DFT results

compound	case	theory	remark	initial Bader charge of the Ge recoil atom [e]	mean Bader charge ⟨q_Si⟩ of its bonding partners before the recoil [e]
Si0.5Ge0.5(100)-(2×1), with one H on each dimer atom, then modified (added HF: 3.3 per nm²)	recoil ejection of GeH2 from the surface, kick along the outward normal to the group GeH2 as a whole, which has 2 Ge-Si bonds to the surface and whose Ge lies 3.16 Å below the highest atom, 1.22 nm² cell at 0 K	r2SCAN meta-GGA	Bader's method divides the host's own bonds unreliably	0.33	0.55